cubic BAs (space group F-43m), Na on B's site, charge -2, Na relaxed off the site, like an interstitial beside a vacancy, no free-carrier scattering by PBEsol (partly with r²SCAN force constants) + T-matrix and Boltzmann transport (remark: the same calculation in r2SCAN missed its lab check on dopants that give free carriers; from a small supercell, whose images affect the defect strongly; rough, as a distortion around the defect is nearly unstable) -> defect density threshold for 10% suppression of κ_ph at room temperature 3.2e+17 cm^-3, defect density threshold for 50% suppression of κ_ph at room temperature 3.3e+18 cm^-3
MgO (space group Fm-3m), interstitial P, charge -1, no free-carrier scattering by r²SCAN + T-matrix and Boltzmann transport (remark: this method missed its lab check on dopants that give free carriers; the defect's scattering is probably a little low) -> defect density threshold for 10% suppression of κ_ph at room temperature 1.1e+19 cm^-3, defect density threshold for 50% suppression of κ_ph at room temperature 1.5e+20 cm^-3
monoclinic HfO2 (space group P21/c), interstitial F, charge -1, no free-carrier scattering, averaged over directions by HSE06 (partly with r²SCAN force constants) + T-matrix and Boltzmann transport (remark: the same calculation in r2SCAN missed its lab check on dopants that give free carriers; the defect's scattering is probably a little low; the host's anharmonic force constants fit less well than usual) -> defect density threshold for 10% suppression of κ_ph at room temperature 4.3e+19 cm^-3, defect density threshold for 50% suppression of κ_ph at room temperature 7e+20 cm^-3
alpha-Ge, Ir on a lattice site (Ir_{Ge}), charge -1, no free-carrier scattering by r²SCAN + T-matrix and Boltzmann transport (remark: this method missed its lab check on dopants that give free carriers; rough, as its electronic state depends on the k-points) -> defect density threshold for 10% suppression of κ_ph at room temperature 1.1e+18 cm^-3, defect density threshold for 50% suppression of κ_ph at room temperature 3.4e+19 cm^-3